Calculated properties

Q: What does r2SCAN+rVV10 give for the etch step (*O)3SiF + HF(g) → (*O)2SiF2 + *OH (HF breaking the Si-O back bond; biaxially strained by -4%) on α-cristobalite SiO₂(101) surface with 4.9 single silanols/nm² (periodic slab with a lateral area of 1.50 nm²)?
A: The equilibrium length of the product's new Si-F bond is 1.59 Å and the equilibrium length of the product's new O-H bond is 0.97 Å.

Task: estimate the r2SCAN+rVV10 result for the etch step (*Si)2(*SiF)SiF + F(g) → (*Si)2SiF2 + *SiF (F• breaking the Si-Si dimer bond; doped with P; P in place of a subsurface Si, two bonds from the site) on F-terminated Si(100)-(2×1), one F per dimer atom (lateral cell area of 1.18 nm²).
Answer: d_Si-F (new bond, product) 1.58 Å